DFT results

Within DFT (PBEsol), CaCe3Se2S2 (Pmm2) (2 + 2 superlattice) is found to have a density of states N(E) averaged over approximately EF ± 0.4 eV of 3.010 states/eV per atom, a near-EF spin polarization of 54.39 % and a max. atomic spin moment ms of 0.790 Bohr magnetons. Within LAK, Zr2MnZn (P4/mmm) is found to have a density of states N(E) averaged over approximately EF ± 0.4 eV of 0.605 states/eV per atom. Within TPSS, WPt2Pd2 (C2/m) is found to have a density of states N(E) averaged over approximately EF ± 0.4 eV of 0.735 states/eV per atom. Within r²SCAN+D3(BJ), HfV3 (P4/nmm) is found to have a density of states N(E) averaged over approximately EF ± 0.4 eV of 1.439 states/eV per atom. ZrNbGa (P4/nmm) was studied in DFT (LDA), where its density of states N(E) averaged over approximately EF ± 0.4 eV equals 0.839 states/eV per atom. Within optPBE-vdW, DyCuOTe (P4/nmm) is found to have a density of states N(E) averaged over approximately EF ± 0.4 eV of 1.325 states/eV per atom, a near-EF spin polarization of -87.94 % and a max. atomic spin moment ms of 4.666 Bohr magnetons. Within hybrid DFT (HSE06), LuGe (Cmcm) is found to have a density of states N(E) averaged over approximately EF ± 0.4 eV of 0.356 states/eV per atom. Within hybrid DFT (HSE06), CaLaCu2Si2Ge2 (Amm2) (1/1 superlattice) is found to have a density of states N(E) averaged over approximately EF ± 0.4 eV of 0.240 states/eV per atom.